Simulation summary

compound & symmetry & functional & result \\
\hline
CsLi2W3O9 & P6/mmm & r²SCAN & density 7.27 g/cm³; energy above competing phases 79 meV/atom; cohesive energy 5.82 eV/atom; states at Fermi level 0.47 per eV per atom \\
HfSe$_{2}$ & #58 & GGA-PBE & formation energy -1.19 eV per atom \\
CaPt$_{2}$Al & #194 & r²SCAN & density 9.84 g/cm³; cohesive energy 5.26 eV/atom; states at Fermi level 0.34 per eV per atom \\
CoBe$_{3}$ & #139 & r²SCAN & shear modulus 108.2 GPa; Young's modulus 266 GPa \\
LuBiO$_{4}$ & #119 & r²SCAN & electronic permittivity by r2SCAN 4.64 \\
CaF2-type NiSi$_{2}$ & - & r²SCAN & shear modulus 58 GPa; Young's modulus 156 GPa \\
CeCo11Os & Imm2, No. 44 & GGA-PBE & volume 12.6 Å³ per atom \\
U2Rh3Si5 & Ibam & GGA-PBEsol & energy to lift an f electron into the empty bands, in the Hubbard-I limit 3.3 eV \\